Q: What does DFT (r2SCAN) give for an O vacancy near the interface of HfO2/SiO2 on Si(001) (model 2) (1.1 Å into the amorphous HfO2 from interface 3, the second interface of SiO2 with HfO2, at a site bonded to 2 Hf + 1 Si, Fermi level at the VBM of Si, against O2 molecules) (remark: one site in one model; not checked against measurements)?
A: The defect formation energy in charge state +1 is 6.23 eV and the defect formation energy in charge state 0 is 5.66 eV.

Q: What does ωB97M-V/SMD//B3LYP-D4 with 12 explicit outer waters give for aqueous [Pd(C3H3O4)(H2O)3]⁺ (square planar, singlet, ligand bound by 1 carboxyl O, protonated at carboxyl O; ligand, in any protonation state: malonate)?
A: The net intrinsic atomic orbital charge of the outer-sphere water molecules is 0.47 e.

Task: estimate the r2SCAN+rVV10 result for the W/o-Hf₀.₅Zr₀.₅O₂/W stack in short circuit ((001)-oriented Pca2_1 film, (110)-oriented metal) (8 cation monolayers, ordered alloy, bcc W electrodes strained to the film's in-plane lattice, abrupt single-domain, P up relative to a cubic fluorite reference, one O added between cation planes 6 and 7 numbered from the bottom, 1 per 79 Å², neutral supercell) (remark: not checked against measurements; the added atom left the layer that it was put in).
Answer: distance from the added O to the nearest Zr after relaxation 1.99 angstrom, distance from the added O to the nearest O (after relaxation) 2.35 Å and distance from the added O to the nearest Hf after relaxation 2.04 angstrom

Q: What does HSE06 on r2SCAN geometries give for an O atom (bonded to 3 Ga; 3.00 Å from the defect) at interstitial H (charge -1; as H on metal; nearest metals Ga at 1.7 Å, Ga at 1.9 Å, Ga at 2.8 Å, Ga at 3.2 Å and Ga at 3.3 Å) in Ga₂O₃ (amorphous) (remark: such values missed their lab check; a learned potential made the glass; usually not the lowest form at this charge)?
A: The C_Q(¹⁷O) is 6.02 MHz.

Task: estimate the HSE06 ΔSCF result for an N atom (bonded to 3 Si at 1.70 to 1.76 Å; 2.9 Å from the defect's centre; 6.2 Å into the amorphous Si3N4 from the other interface) at an N vacancy (charge 0; spin moment 1 μB; 6.2 Å into the amorphous Si3N4 from the interface) in a stack of SiO₂-covered Si₃N₄ (remark: atoms' shifts narrowly missed their lab check; one small model of the interface; the mean of any spin-split line).
Answer: N 1s chemical shift from the average binding energy in the bulk-like region of the amorphous Si₃N₄ in the absence of the defect -0.11 eV

Q: What does DFT (LDA) give for rock salt ZnO with Zr on 4.17% of the cation sites and compensating vacancies on 4.17% of the cation sites (stress-free, one quasi-random Zn44Zr2O48 cell) (remark: not checked against measurements)?
A: The lattice constant a is 4.222 angstrom.

Q: What does DFT (r2SCAN) give for Tc on Zr's site in monoclinic ZrO2 (space group P21/c) (net spin 1 μB at charge -4 and 0 μB at charge -5) (remark: one charge is never the lowest (negative U); such energies were too low in their lab check)?
A: The vertical photoionisation energy for electron release from charge state -5 is 0.90 eV.

Task: estimate the DFT (r2SCAN) result for Ar trapped at a vacancy of Al in Ni2Al3 (space group P-3m1) (the lowest of the inequivalent Al sites, Ar next to 5 Al and 2 Ni, host Ni displaced off the lattice sites) (remark: rough, from a coarse k-mesh).
Answer: relaxation volume 9.8 Å³

Q: What does r2SCAN ΔSCF give for an O atom (of a hydroxyl; neighbours Zn at 2.01 Å (which has 4 O), Zn at 2.10 Å (4 O), In at 2.15 Å (5 O); H at 0.997 Å; 1.0 Å from the defect) at interstitial H (charge +1; as a hydroxyl; nearest metals Zn at 2.4 Å, Zn at 2.4 Å, Zn at 2.5 Å, Zn at 2.6 Å and Zn at 2.7 Å) in amorphous indium-zinc oxide (1:5 In:Zn) (remark: a learned potential made the glass; includes a lasting rearrangement of the glass; without the cell's charged background, about 0.2 eV higher per unit of positive charge)?
A: The O 1s core-level binding energy shift relative to the O average in the defect-free film is 1.63 eV.

Task: estimate the DFT (r2SCAN) result for polar orthorhombic (Pca21) HfO₂ with La on 6.25% of the cation sites and Nb on 6.25% of the cation sites ((001)-oriented film at 0% epitaxial strain, biaxial, one Hf₂₈La₂Nb₂O₆₄ special quasirandom structure, uniform switching through the t-phase) (remark: the same calculation in r2SCAN+rVV10 missed its lab check; real films switch at far lower fields).
Answer: forward intrinsic coercive field (maximum-slope estimate from the switching path) 11.8 MV/cm and intrinsic E_c from the steepest slope of the path (backward) 13.2 MV/cm

Task: estimate the ωB97X-D3(BJ) result for the reactant complex of the gas-phase abstraction RhH(PF3)4 + NH2 → Rh(PF3)4 + NH3 (doublet).
Answer: scissile Rh–H bond distance 1.58 angstrom, Mayer bond index of the Rh-H bond that the reaction cleaves 0.79, N–H distance (bond formed in the reaction) 3.07 angstrom and Mayer bond order (MBO) of the N–H bond created during the reaction 0.00

Task: estimate the ωB97M-V/SMD//B3LYP-D4 with 12 explicit outer waters result for the reaction [Rh(H₂O)₆]³⁺ + C₂H₂N₃⁻ ⇌ [Rh(C₂H₃N₃)(OH)(H₂O)₄]²⁺ + H₂O in aqueous solution (ligand, in any protonation state: 1,2,4-triazole) (remark: this method missed its lab check; the method's mean absolute error on like measurements is 2.5 log units).
Answer: base-10 logarithm of the binding constant K at 25 °C 16.5 and standard reaction free energy ΔG° at 25 °C -94.2 kJ/mol

Task: estimate the B3LYP-D4/C-PCM result for the wet-etch scission of the Si-Si bond of the Si-rich SiN_x model cluster SiH₂(NH₂)-SiH₃ by OH⁻ (3 additional explicit H₂O, etchant at 1 mol L⁻¹, associative reaction path) (remark: this method missed its lab check).
Answer: Gibbs free energy rise ΔG (25 °C, between the two barrier-defining points of ωB97M-V) 39.5 kJ/mol

Q: What does rev-vdW-DF2 give for the band of the symmetric Ru-C stretch of CH3 bonded to two Ru (one mode per cell) at the reacting site after the step AlMe3 → AlMe2* + Me* on clean Ru(0001) surface (slab model with a cell area of 1.0 nm²) (remark: the product may have lower forms)?
A: The average length of the bonds undergoing the stretching vibration is 2.211 angstrom.

Q: What does DFT (r2SCAN) give for an In atom (bonded to 5 O; to 6 O without the defect; 2.35 Å from the defect) at an O vacancy holding one H (charge -1; as H on metal; the missing O was bonded to 2 In and 1 Ga; nearest metals Ga at 1.9 Å, In at 2.1 Å, In at 2.3 Å, In at 3.2 Å and Ga at 3.3 Å) in amorphous In-Ga oxide (In:Ga = 2:1) (remark: not checked against measurements; a learned potential made the glass; metals trap two of the electrons, and in HSE06 such forms are almost never as stable as charge +1; without the cell's charged background, about 0.2 eV higher per unit of positive charge; with the core hole its sign may differ)?
A: The initial-state indium 1s core-electron binding energy minus its mean value in the film without defects is -0.02 eV and the defect-induced initial-state shift in the In 1s binding energy of the same atom is 0.55 eV.

Task: estimate the PBEsol at r2SCAN's lattice result for tungsten on the hafnium site complexed with hydrogen at an interstitial site in ordered Hf₀.₅Zr₀.₅O₂ (space group No. 7) (polar orthorhombic phase, alternating Hf and Zr (001) layers, charge state +1, C1 symmetry).
Answer: hydrogen–oxygen bond distance in the defect center 0.992 angstrom and H···A distance (A = nearest acceptor faced by the defect H, here O) 1.979 angstrom

Task: estimate the PBEsol at r2SCAN's lattice result for boron on the aluminum site complexed with magnesium on the aluminum site in wurtzite AlN (space group No. 186) (charge 0, Cs symmetry, local vibrational mode: the 2nd highest of 3) (remark: may lie within the host's longitudinal optical band).
Answer: harmonic vibrational frequency 939 cm-1

Task: estimate the rev-vdW-DF2 on r2SCAN+rVV10 geometries result for one Br atom on free-standing graphene with one O_4V_2 centre (a divacancy whose 4 rim atoms are O) (remark: r2SCAN+rVV10 missed the one such barrier measured; bonds of the sheet break open; the atom probably desorbs more easily than it passes; partly strain, at r2SCAN+rVV10's lattice constant).
Answer: through-sheet diffusion barrier measured from the landing position 3.21 eV

Task: estimate the PBEsol on HSE06 geometries result for sodium on the magnesium site complexed with titanium on the magnesium site in Mg1 O1 (space group No. 225) (spin-1/2 center with charge 0, near-Cs symmetry).
Answer: total spin-up minus spin-down population of the Mg atoms 0.02 electrons, total spin-up minus spin-down population of the Na atoms 0.00 electrons, total spin-up minus spin-down population of the O atoms 0.12 electrons and total spin-up minus spin-down population of the Ti atoms 0.85 electrons

Q: What does RPBE give for Ag→Al substitution (Ag in place of Al) at the Σ3 (111)[11̄0] symmetric tilt GB in CsCl-structure NiAl (Γ = 1/0.57 atoms/nm²) (remark: not checked against measurements)?
A: The minimum segregation energy over all sites, relative to a substitutional site in bulk NiAl (negative if bound) is -0.35 eV.

Q: What does r2SCAN+rVV10 give for the etch step (*Ge)2(*GeH)GeH + H2O(g) + H2O(g) → (*Ge)2GeH(OH) + *GeH2 + H2O(g) (H2O breaking the Ge-Ge dimer bond, with a second H2O as the proton's relay) on H/Ge(100)-(2×1) with H-Ge-Ge-H dimers (lateral cell size: 1.28 nm²)?
A: The zero-point energy correction to the barrier relative to the adsorbed reactant is 0.03 eV and the zero-point energy correction to the co-adsorption energy of the two reactant molecules is 0.12 eV.

Task: estimate the HISS result for Ga_i at the a-SiO₂/a-InGaZnO₄ interface (model no. 2) (within amorphous SiO₂, 2.3 Å off interface 2, attached to 4 O in charge state q = +3, to 1 O in charge state q = +1) (remark: one site in one model; shallow levels aren't counted; its depth differs with its charge).
Answer: equilibrium charge state for E_F = E_VBM of a-InGaZnO₄ 3 e and most stable charge state when E_F lies at the CBM of a-InGaZnO₄ 1 e

Q: What does r2SCAN ΔSCF give for an O atom (neighbours Ga at 1.90 Å (which has 4 O), Zn at 1.97 Å (4 O), Zn at 1.98 Å (4 O), Zn at 2.06 Å (3 O); 2.71 Å from the defect) at an O vacancy holding one H (charge +1; as H on metal; the missing O was bonded to 4 Zn; nearest metals Zn at 2.0 Å, Zn at 2.0 Å, Zn at 2.9 Å, Zn at 2.9 Å and Zn at 3.3 Å) in non-crystalline In–Ga–Zn oxide with [In]:[Ga]:[Zn] = 1:3:6 (remark: not checked against measurements; a learned potential made the glass; without the cell's charged background, about 0.2 eV higher per unit of positive charge)?
A: The O 1s core-level binding energy shift relative to the O average in the defect-free film is 0.62 eV.

Task: estimate the r2SCAN+rVV10 result for a gain peak (mostly the O-H stretch of OH bonded to two Hf) in the infrared difference spectrum (after less before, reacting groups only, field normal to the surface, 20 cm-1 line width) of the step O-H* + MoO2Cl2 → O-MoO2Cl* + HCl on hydroxylated m-HfO₂(001) with 7.6 bridging OH/nm² (slab model with a cell area of 1.1 nm²) (remark: not checked against measurements; the product may have lower forms).
Answer: IR intensity increase ΔI per cell, as one line of the same peak height 23 km/mol